When Ta3Ni2 (#139) is calculated with MACE-MPA-0 (machine-learned potential), the average volume per atom is 15.2 Å³/atom.